crystal  symmetry  case  functional  remark  result
amorphous Ga2O3 containing an H_i defect  -  180-atom cell, configuration 8, Fermi energy at the conduction band edge, ½H2 reference  HISS  a learned potential made the glass; not checked against measurements; includes a lasting rearrangement of the glass  formation energy at the most stable site (charge -1, as a hydroxyl beside two trapped electrons) 0.33 eV
H-terminated Si(110) (apart from the reaction site)  -  band of the Si-H stretch of SiH bonded to three Si (2 modes per cell) at the reacting site after the step Cl* + H* → HCl(g) (at two bonded surface atoms (Ge-Cl and Ge-H)), cell area 1.3 nm²  GGA-PBEsol  not checked against measurements; the product may have lower forms  infrared intensity (per cell, field normal to the surface) 18 km/mol
otherwise H-covered Ge(001)-2×1, with its top layer of Si  -  band of the rock of SiH2 bonded to two Ge (one mode per cell) at the reacting site before the step Cl* + H* → HCl(g) (with both atoms from the first of two neighbouring top atoms that aren't dimerised (SiH-Cl and SiH-H); each site atom also has an outer H), cell area 2.6 nm²  rev-vdW-DF2  -  harmonic wavenumber 358 cm-1
thermal ALD of IrSi on Si-terminated IrSi(011) (axes b < a < c) from Ir(CH2CHCH2)3, then SiH2I2  -  doses: 10 Pa for 2 s then 100 Pa for 10 s, with 5 s purges  a mean-field microkinetic model on rev-vdW-DF2 (worse than guessing on published processes)  this model missed its lab check; growth from the precursor alone may be false; the model has no sink for the precursor's carbon, so any that stays limits growth; some by-products' volatility is assumed; no growth of IrSi, with solid SiC favoured; that may be false, as this functional puts deposition too far uphill  net Ir growth per cycle (100 °C) 0.00 atoms/nm²; net Si growth per cycle (100 °C) 0.00 atoms/nm²; net Ir growth per cycle (200 °C) 0.050 atoms/nm²; net Si growth per cycle (200 °C) 0.083 atoms/nm²
4H-SiC  #186  O_C-Vac_Si associate, hk configuration, C(h) and Si(k) sites, total magnetic moment 1 μ_B for q = -1 and 0 μ_B for q = -2  r²SCAN + one-dimensional multiphonon theory with HSE06 coupling  the carrier changes its orbital on the way; from an extrapolated curve; other routes probably dominate; such values missed their lab check badly, and real capture can be far faster  direct multiphonon capture cross-section at 300 K (hole capture at charge -2) 2.8e-23 cm²
Al located at the Σ7 (0001) twist grain boundary of hcp Ru  -  areal solute density 1/1.33 nm⁻²  RPBE  the same calculation in r2SCAN missed its lab check  segregation energy from a substitutional site in bulk Ru (negative if bound) (most stable site) -0.52 eV
clean monoclinic ZrO2(-111) surface  -  C atom (bonded to 3 H and N; one of 4 alike) of intact adsorbed SiMe2(NMe2)2, adsorbed at an areal density of 0.75/nm²  r²SCAN ΔSCF on r²SCAN+rVV10 geometries  its lab check passed, but had no case like this  core-level C 1s binding energy (from the vacuum level of the adsorbate-free surface, calibrated to one measured line) 290.99 eV
pristine tungsten (110) substrate  -  C atom (bonded to 2 H and 2 C; one of 2 alike) of intact adsorbed BuOH, adsorbed at an areal density of 0.88/nm²  r²SCAN ΔSCF on r²SCAN+rVV10 geometries  its lab check passed, but had no case like this  core-level C 1s binding energy (from the Fermi level, calibrated to one measured line) 285.05 eV
an O vacancy near the interface of amorphous HfO2 on amorphous InGaZnO4  -  1.9 Å into the amorphous HfO2 from interface 1, total charge +2, reaction: H in the O vacancy + H on a nearby anion → the vacancy + H2  r²SCAN  one path at one site in one model; the reactants have a lower arrangement; not checked against measurements  forward barrier 0.46 eV; reaction energy (final less initial state) 0.02 eV
cubic ZrC  #225  vacancy-mediated Cu diffusion, Zr-site substitutional–vacancy pair, vacancy also on the Zr site  PBEsol on r²SCAN geometries  not checked against measurements  solute-vacancy binding energy (positive if they attract) 3.97 eV
wurtzite AlN doped with 33.3% Sc on the cation sites  -  (0001) film, εxx = εyy = -1%, single SQS cell (Al32Sc16N48)  r²SCAN  not checked against measurements  longitudinal sound speed along c at open circuit 9.05 km/s
cubic Fe  #229  (110) cleavage through a layer of substitutional Ge on Fe sites, Ge areal density 4.55 nm⁻², i.e. 1 per 4 in-plane primitive cells, uncharged cell, interlayer spacing 1.97 Å at the cut  GGA-PBEsol  not checked against measurements  change in the rigid work of separation per Ge atom (from the pure crystal's) -1.23 eV; peak traction (in rigid separation) 35.1 GPa; relative change in the peak traction (from the pure crystal's) -13.2 %
β-Si3N4(0001) with 6.0 F and 6.0 NH per nm²  -  Al atom (in C4H10AlO; bonded to O and C, and to 2 F of the surface) of reacted AlMe2(OiPr) (split into C4H10AlFO (with F from the slab, on F) and CH3 (on Si)), adsorbed at an areal density of 0.67/nm²  HSE06 ΔSCF on r²SCAN+rVV10 geometries  its lab check passed, but had no case like this; its calibration, in a metal, may not carry over; other products may be lower  core-level Al 2p3/2 binding energy (from the vacuum level of the adsorbate-free surface, calibrated to one measured line) 79.37 eV
transfer of CH2 from adsorbed Hf(CH2) to the Hf/N-terminated HfN(100) surface, leaving Hf*  -  -  r²SCAN+rVV10//rev-vdW-DF2  the same calculation in rev-vdW-DF2 missed its lab check; the program warned about an electronic state  activation barrier from the adsorbed reactant 1.94 eV
methylated amorphous SiO2 with 2.8 Si-CH3/nm² and 1.4 OH/nm² (model of SiOCH)  -  reaction O-H* + Ru(C6H6)(chd) → O-Ru(C6H6)(chd·H)* (Ru(C6H6)(chd) = (benzene)(1,3-cyclohexadiene)ruthenium) at a full inhibitor layer of (dimethylamino)trimethylsilane (bound by SiMe3(NMe2) + H* → SiC3H9* + C2H7N; 0.7 per nm²), supercell area 1.45 nm², p_gas = 10 Pa  transition-state theory on HSE06-D3(BJ)//r²SCAN+rVV10  not checked against measurements; one patch of a glass that a learned potential made; the slab may have a lower form; with estimated vibrations  Arrhenius activation energy of the reaction from the adsorbed state (250 °C) 1.84 eV; log10 of the rate constant of the reaction from the adsorbed state in s⁻¹ (250 °C) -6.1; log10 of the reverse rate constant in s⁻¹ (250 °C) 2.5; log10 of the forward rate per site in s⁻¹, ignoring the reverse reaction (250 °C) -13.9
amorphous WO3, OH coverage 4.1 nm⁻² (native WOx model)  -  (1,3-cyclohexadiene)(p-cymene)ruthenium adsorbed, supercell area 1.46 nm², p_gas = 10 Pa  transition-state theory on rev-vdW-DF2//r²SCAN+rVV10  not checked against measurements; an electron probably moves on adsorption; one patch of a glass that a learned potential made; the adsorbed molecule is an ion  log10 of the equilibrium fractional coverage by the intact molecule, ignoring reactions (250 °C) -5.9